Simulation summary

the reaction H2O* + Cl* → HCl* + OH* on Si-terminated C49-TiSi2(021) (axes a < c < b) | rev-vdW-DF2 | O-H separation at the saddle point for the dissociating bond 1.27 Å | forming H-Cl bond distance at the TS 1.54 Å | ν‡ (magnitude of the imaginary frequency, fixed slab) 543 1/cm | q_Bader(ads) at the TS -0.77 e | ZPE difference between transition state and initial state -0.14 eV
amorphous indium gallium oxide with an atomic In:Ga ratio of 1:2, Ga atom (bonded to 4 O; 3.37 Å from the defect) at an O vacancy (charge +2; the missing O was bonded to 2 In and 1 Ga; nearest metals Ga at 2.1 Å, In at 2.4 Å, In at 2.7 Å, Ga at 3.0 Å and Ga at 3.4 Å) | LAK on r2SCAN geometries (remark: such values missed their lab check; a learned potential made the glass; the sign means little, as η is near 1) | ⁷¹Ga NMR quadrupolar coupling parameter C_Q -11.7 MHz
NaTl-type LiZn in Fd-3m | r2SCAN + Boltzmann transport with electron-phonon scattering (remark: this method missed its lab check on Hall coefficients for a constant mean free path) | normal Hall coefficient at 295 K (low field, negative for n-type conduction) 1.10 ×10⁻¹⁰ m³/C | phonon-limited Hall mobility μ_H at 295 K 15 cm2/V·s
the gas-phase dissociative ionization e⁻ + Si(allyl)(OMe)3 → Si(allyl)(OMe)2⁺ (rearranged) + OCH3 + 2 e⁻ | B2GP-PLYP-D3(BJ)//ωB97X-D3(BJ) (remark: not checked against measurements) | thermodynamic threshold (T = 0 K) 11.07 eV
the reaction Rh(Me-amd)(CO)2(g) + 2 NH3(g) → Rh(s) + 4 HCN(g) + 2 CO(g) + 11/2 H2(g), Me-amd: N,N'-dimethylacetamidinate | CCSD(T) with measured sublimation enthalpies | reaction enthalpy at 298 K 6.41 eV
polar orthorhombic (Pca21) ZrO2 with Ce on 12.5% of the cation sites, with the dopants clustered on neighbouring sites, stress-free, Zr28Ce4O64 cell, uniform polarization reversal with oxygen crossing the cation planes, through Pbcm | r2SCAN+rVV10 (remark: this method missed its lab check; real films switch at far lower fields) | intrinsic coercive field for forward switching, from the steepest slope of the energy path 13.1 MV/cm | intrinsic coercive field from the maximum slope of the switching path, backward 13.1 MV/cm
low-density amorphous InGaZnO4 (4.75 g/cm³), In atom (bonded to 6 O at 2.07 to 2.56 Å), defect-free, melt-quenched sample 3 | HSE06 on r2SCAN geometries (remark: such values missed their lab check, which had only other elements; a learned potential made the glass; the sign means little, as η is near 1) | QCC C_Q for In-115 -252 MHz
amorphous In-Ga-Zn oxide (In:Ga:Zn = 2:1:2), Zn atom (bonded to 4 O at 1.91 to 2.03 Å), defect-free, quenched sample 3 | r2SCAN meta-GGA (remark: such values missed their lab check; a learned potential made the glass) | C_Q (e²qQ/h) of ⁶⁷Zn 8.4 MHz | electric-field-gradient (EFG) asymmetry η 0.88
Ir(111) with a quarter monolayer of O adsorbed at fcc hollows in a (2×2) pattern, Cl atom (in Cl2P; bonded to P) of reacted PCl3 (split into Cl2P (on Ir and O) and Cl (on Ir)), adsorbed at an areal density of 0.98/nm² | RPBE ΔSCF on r2SCAN+rVV10 geometries (remark: not checked against measurements; other products may be lower) | chemical shift of the chlorine 2p3/2 binding energy relative to chlorine bonded to phosphorus in PCl3 vapour, corrected by adding the work function of the adsorbate-free surface -1.79 eV
amorphous indium zinc oxide with an atomic In:Zn ratio of 2:1, In atom (bonded to 5 O; 4.00 Å from the defect) at an O vacancy holding one H (charge +1; as H on metal; the missing O was bonded to 3 In and 1 Zn; nearest metals Zn at 2.2 Å, In at 2.2 Å, In at 2.3 Å, In at 2.3 Å and Zn at 3.4 Å) | r2SCAN meta-GGA (remark: such values missed their lab check, which had only other elements; a learned potential made the glass) | QCC C_Q for In-115 -83 MHz | electric-field-gradient (EFG) asymmetry η 0.53
clean Mo(110) surface, one impact of a neutral 15 eV Ar atom, normally incident on a substrate at 0 K, aimed 0.1 Å off the outermost molybdenum atom, along a line 0.10 Å from top-layer molybdenum and 1.47 Å from molybdenum 2.1 Å beneath the top | PBEsol molecular dynamics (remark: not checked against measurements; one trajectory, not a mean) | kinetic energy of the scattered Ar 4.26 eV | E_f/E_i of the scattered Ar 28.4 %
gallium mononitride, Co_Ga, atoms exchanged with reservoirs of the pure elements | r2SCAN with HSE06 band edges (remark: not checked against measurements) | energy of defect formation with the Fermi level at the gap centre 2.67 eV | defect charge state q (E_F at midgap) 0.00 e
vapor-phase elimination of atomic H from AlHF to give AlF | ωB97M-V//ωB97X-D3(BJ) (remark: not checked against measurements) | bond dissociation energy (BDE) at 0 K 1.22 eV
the reaction CHOH* → HCO* + H* on Al/Rh-terminated RhAl(110) | r2SCAN+rVV10//rev-vdW-DF2 (remark: the same calculation in rev-vdW-DF2 missed its lab check) | forward barrier E_a,fwd, referenced to the adsorbed reactant 0.38 eV
lanthanum platinum borocarbide in I4/mmm, cell and coordinates from the r²SCAN meta-GGA | HSE06 + Boltzmann transport with a constant mean free path (remark: not checked against measurements) | orbital MR (B ⊥ I, Bλ = 100 T nm, three-axis average) 1.6 % | orbital MR (B ⊥ I, Bλ = 1000 T nm, three-axis average) 32 % | orbital Δρ_∥/ρ_0 averaged over three axes at Bℓ = 100 T·nm 0.66 % | orbital Δρ_∥/ρ_0 averaged over three axes at Bℓ = 1000 T·nm 19 %
tetragonal (P42/nmc) ZrO2 doped with 6.25 at.% Si (cation basis), Zr30Si2O64 SQS supercell, one configuration, matched to the polar phase's (001) plane at -2% biaxial strain, own lowest-energy orientation | DFT-LDA (remark: not checked against measurements) | pseudocubic short-axis length 4.904 Å | middle pseudocubic lattice parameter 5.059 Å | largest pseudocubic lattice parameter 5.132 Å